Simulation summary

the reaction Cu(dmap)2* + H* → Cu(dmap)* + Hdmap* on Al/Cu-terminated η2-CuAl(001) (axes b < c < a), Hdmap: 1-dimethylamino-2-propanol, dmap: 1-dimethylamino-2-propoxide by rev-vdW-DF2 (remark: this method missed its lab check) -> ΔE‡ from the separately adsorbed reactants 1.91 eV
P21/c ZrO2 co-doped with 3.12% V on the cation sublattice and 1.56% N on the anion sublattice, cell and ions relaxed to zero stress, single Zr31VO63N SQS cell by PBEsol (remark: not checked against measurements) -> shortest edge length of the pseudo-cubic unit cell 5.125 angstrom, b_pc (a_pc ≤ b_pc ≤ c_pc) 5.198 angstrom, largest of the three pseudocubic cell lengths 5.292 angstrom